A surface Si atom (bonded to 3 Si, and to C of the adsorbate; 0.3 Å below the adsorbate-free surface's top heavy atom) beside intact adsorbed CoCp(CO)2 on bare Si(100) p(2×2) surface with tilted dimers (coverage = 0.85/nm2) was studied in r2SCAN on r2SCAN+rVV10 geometries (remark: partly dissociated, with a bond stretched by over 18%), where its Q_Bader of Si (ground state) equals 0.85 e and its Bader charge of Si with the core hole (hole charge included) equals -0.69 e.
Within r2SCAN on r2SCAN+rVV10 geometries, a Si atom (in Cl3Si; bonded to 3 Cl, and to O of the surface) of reacted SiCl4 (split into Cl3Si (on O) and Cl (on Si)) on SiO2 (amorphous, dried, strained and exposed Si, free OH: 1.4/nm²) (coverage = 0.69/nm2) (remark: one small patch, and a learned potential made the glass; the surface is metastable, as it has a lower form; other products may be lower) is found to have a Q_Bader of Si (ground state) of 3.00 e, a Bader charge of Si with the core hole (hole charge included) of 2.68 e and a number of electrons gained by the adsorbate on core-hole formation from Bader analysis, which overestimates the charge transfer of 0.23.
Within r2SCAN on r2SCAN+rVV10 geometries, a Si atom (bonded to 4 O, and to Ru of the surface) of intact adsorbed Si(OEt)4 on bare, unpassivated (110) RuAl (coverage = 1.00/nm2) (remark: at best metastable, as a reacted form is lower) is found to have a Q_Bader of Si (ground state) of 2.46 e, a Bader charge of Si with the core hole (hole charge included) of 2.12 e and a number of electrons gained by the adsorbate on core-hole formation from Bader analysis, which overestimates the charge transfer of 1.02.
Within r2SCAN on r2SCAN+rVV10 geometries, a surface Si atom (bonded to 4 Ni and Si, and to C of the adsorbate; 0.1 Å above the adsorbate-free surface's top heavy atom; one of 2 alike) beside reacted RuCp2 (rearranged) on pristine NiSi(010) in the Pnma setting with b as the smallest lattice parameter (coverage = 0.89/nm2) (remark: the thin slab distorts; the surface is metastable, as it has a lower form; other products may be lower) is found to have a Q_Bader of Si (ground state) of 0.95 e and a Bader charge of Si with the core hole (hole charge included) of 0.02 e.
A Si atom (in C3H9Si; bonded to 3 C, and to O of the surface) of reacted SiMe3Cl (split into C3H9Si (on O) and Cl (on In)) on amorphous InGaZnO4 with 6.9 OH per nm² (coverage 0.86 per nm²) was studied in r2SCAN on r2SCAN+rVV10 geometries (remark: one small patch, and a learned potential made the glass; the surface is metastable, as it has a lower form; other products may be lower), where its Q_Bader of Si (ground state) equals 2.88 e, its Bader charge of Si with the core hole (hole charge included) equals 2.18 e and its number of electrons gained by the adsorbate on core-hole formation from Bader analysis, which overestimates the charge transfer equals 0.22.
Within r2SCAN on r2SCAN+rVV10 geometries, a Si atom (in C4H10NSi; bonded to N, and to 3 Ir of the surface) of reacted SiH3(NEt2) (split into C4H10NSi (on Ir) and 3 × H (on Ir)) on adsorbate-free Ir(111) (coverage = 0.98/nm2) (remark: other products may be lower) is found to have a Q_Bader of Si (ground state) of 2.12 e, a Bader charge of Si with the core hole (hole charge included) of 1.01 e and a number of electrons gained by the adsorbate on core-hole formation from Bader analysis, which overestimates the charge transfer of 1.92.
Within DFT (r2SCAN), an Al_Si-O_i pair in β-Si3N4 (net charge -1 e) is found to have a Q_Si (Bader, single atom at r = 3.0 Å from the defect centre) of 3.08 e, an average Bader charge of 2 Si atoms 3.1 Å from the defect center of 3.09 e, an average Bader charge of 2 N atoms 3.4 Å from the defect center of -2.31 e and a Q_Si (Bader, single atom at r = 3.7 Å from the defect centre) of 3.09 e.
P on Si's site in 4H-SiC (P63mc) (4H polytype, charge +1, on the Si site with 4 C at 1.88 to 1.89 Å, atom: Si with 4 C at 1.87 to 1.92 Å, 3.1 Å from the defect) was studied in DFT (r2SCAN), where its QTAIM atomic charge of Si in the ground state equals 2.73 e and its shift in the QTAIM atomic charge of Si from its value in the defect-free crystal equals -0.01 e.
A Si atom (in ClHSi; bonded to H and Cl, and to 2 O of the surface) of the adsorbed product of the step O-H* + O-SiHCl2* → (O)2SiHCl* + HCl (earlier: SiHCl3 binds at O-H and loses Cl as HCl) on hydroxylated α-Al2O3(0001), with 15.3 bridging OH per nm² (coverage 0.73 per nm²) was studied in r2SCAN on r2SCAN+rVV10 geometries (remark: the product may have lower forms), where its Q_Bader of Si (ground state) equals 2.99 e, its Bader charge of Si with the core hole (hole charge included) equals 2.74 e and its number of electrons gained by the adsorbate on core-hole formation from Bader analysis, which overestimates the charge transfer equals 0.47.
Within r2SCAN on r2SCAN+rVV10 geometries, a surface Si atom (bonded to Si and Ge, and to 2 F of the adsorbate; 0.6 Å below the adsorbate-free surface's top heavy atom) beside reacted ClF3 (split into Cl (on Si) and 3 × F (on Si)) on Si0.5Ge0.5(100)-(2×1) with the dangling bond of every dimer atom saturated by one H (coverage = 0.82/nm2) (remark: one random arrangement of the alloy; other products may be lower) is found to have a Q_Bader of Si (ground state) of 1.68 e and a Bader charge of Si with the core hole (hole charge included) of 1.19 e.
A surface Si atom (bonded to 3 Co and 2 Si, and to N of the adsorbate; 0.1 Å above the adsorbate-free surface's top heavy atom; one of 3 alike) beside intact adsorbed Zr(NMe2)4 on (111)-oriented CoSi2 with a bare surface ending in the atomic planes Si, Co, Si (coverage = 0.91/nm2) was studied in r2SCAN on r2SCAN+rVV10 geometries, where its Q_Bader of Si (ground state) equals 0.92 e and its Bader charge of Si with the core hole (hole charge included) equals 0.07 e.
Within r2SCAN on r2SCAN+rVV10 geometries, a Si atom (in H5NSi3; bonded to H and N, and to 3 Co of the surface) of reacted trisilylamine (split into H8NSi3 (on Co) and H (on Co)) on adsorbate-free Co(0001) (coverage = 1.19/nm2) (remark: other products may be lower) is found to have a Q_Bader of Si (ground state) of 2.22 e, a Bader charge of Si with the core hole (hole charge included) of 1.19 e and a number of electrons gained by the adsorbate on core-hole formation from Bader analysis, which overestimates the charge transfer of 1.66.